First-principles data

TiNbSi2 [Pmc21] by PET-OMat-S (machine-learned potential) -> lowest zone-centre optic mode frequency (negative when imaginary) 151.5 1/cm
TaZnGaGe [I-4m2] by DFT (PBEsol) -> lowest zone-centre optic mode frequency (negative when imaginary) 58.35 1/cm, basal-plane ρ_e-ph at 300 K 34.01 μΩ cm, phonon-limited electrical resistivity ρ_c at 300 K 38.38 μΩ cm, electron-phonon coupling strength λ 0.487, electron mean free path λ (300 K) 5.041 nm
hexagonal rubidium yttrium sulfide RbYS2 [P63/mmc], +2.25% (10-10) biaxial strain, out-of-plane dimension fixed by PET-OMat-S (machine-learned potential) -> lowest zone-centre optic mode frequency (negative when imaginary) 37.50 1/cm
cubic ordered Mg0.25Cd0.75Te [P-43m] by DFT (PBEsol) -> lowest zone-centre optic mode frequency (negative when imaginary) 29.56 1/cm, isotropic average of the lattice thermal conductivity tensor at 300 K 4.768 W/m·K, lattice thermal conductivity (κ_xx + κ_yy + κ_zz)/3 at 300 K with one isotope per element 4.840 W/m·K
monoclinic intermetallic TiAu4Ag [C2/m] by DFT (PBEsol) -> lowest zone-centre optic mode frequency (negative when imaginary) 34.17 1/cm
rhombohedral MoF3 (molybdenum trifluoride) [R-3c] by r2SCAN meta-GGA (remark: not the ground state) -> lowest zone-centre optic mode frequency (negative when imaginary) 126.3 1/cm
cubic titanium gold nitride Ti3AuN [Pm-3m], biaxially strained by +2% in the (001) plane by DFT (PBEsol) -> lowest zone-centre optic mode frequency (negative when imaginary) 126.1 1/cm
orthorhombic SnO2 (stannic oxide) [Pbca], biaxially strained by +1% in the (001) plane by CAM-B3LYP (remark: doubtful: this method may have relaxed the cell to another structure than the given one) -> lowest zone-centre optic mode frequency (negative when imaginary) 70.10 1/cm
tetragonal CO2 (carbon dioxide) [I-4m2] by r2SCAN meta-GGA -> lowest zone-centre optic mode frequency (negative when imaginary) 190.5 1/cm, mean electronic dielectric constant ε_∞ 2.962, n_avg (long-wavelength limit, mean over directions) 1.721, linear birefringence (e-ray index minus o-ray index) -0.002 [lab value: CO2 (cubic): refractive index = 1.4 (at 589 nm, solid CO2)]
Hg2SnGeP4 [I-4] by r2SCAN meta-GGA -> lowest zone-centre optic mode frequency (negative when imaginary) 37.77 1/cm
cubic intermetallic TiIrZnCu [F-43m] by HSE06 hybrid DFT -> lowest zone-centre optic mode frequency (negative when imaginary) 126.5 1/cm
HfCuGaAl [Pmmm] by N12 -> lowest zone-centre optic mode frequency (negative when imaginary) 97.77 1/cm
orthorhombic Al2B3N5 [Imm2], biaxially strained by +1% in the (001) plane by DFT (PBEsol) -> lowest zone-centre optic mode frequency (negative when imaginary) 248.1 1/cm, isotropic average of the lattice thermal conductivity tensor at 300 K 91.45 W/m·K, lattice thermal conductivity (κ_xx + κ_yy + κ_zz)/3 at 300 K with one isotope per element 94.56 W/m·K
cubic intermetallic PdIn2 [Fm-3m] by DFT-LDA -> lowest zone-centre optic mode frequency (negative when imaginary) 135.2 1/cm
HfZrTi2As2 [I4mm], at 2.5 GPa by r2SCAN meta-GGA -> lowest zone-centre optic mode frequency (negative when imaginary) 105.8 1/cm
tetragonal yttrium gold germanide YAu2Ge2 [I4/mmm], external pressure of 9 GPa by HSE06 hybrid DFT -> lowest zone-centre optic mode frequency (negative when imaginary) 52.51 1/cm
Ti3Pt4 [I4/mmm] by GAM -> lowest zone-centre optic mode frequency (negative when imaginary) 69.92 1/cm
monoclinic ordered Sc0.5Ga0.25Al0.25N [C2/m] by DFT (PBEsol) -> lowest zone-centre optic mode frequency (negative when imaginary) 146.8 1/cm, mean electronic dielectric constant ε_∞ 8.432, n_avg (long-wavelength limit, mean over directions) 2.904
tetragonal intermetallic Mo2RuIr5Al4 [I4/mmm] by PET-MAD-S 1.6 (machine-learned potential) -> lowest zone-centre optic mode frequency (negative when imaginary) -106.6 1/cm
orthorhombic intermetallic Zr3Sn [Cmcm], in the Ti3Sn lattice by PET-OMat-S (machine-learned potential) -> lowest zone-centre optic mode frequency (negative when imaginary) 88.64 1/cm
Sc3ZnN [Pm-3m] by PET-OMAD-S (machine-learned potential) -> lowest zone-centre optic mode frequency (negative when imaginary) 141.9 1/cm
rhombohedral lanthanum rhodium fluoride LaRhF6 [R-3] by SevenNet-0 (machine-learned potential) -> lowest zone-centre optic mode frequency (negative when imaginary) 92.72 1/cm
tetragonal KN3 (potassium azide) [P4/mmm] by r2SCAN meta-GGA -> lowest zone-centre optic mode frequency (negative when imaginary) 90.95 1/cm
AuPS2 [Cm] by PET-MAD-S 1.6+D3(BJ) (machine-learned potential) -> lowest zone-centre optic mode frequency (negative when imaginary) 100.5 1/cm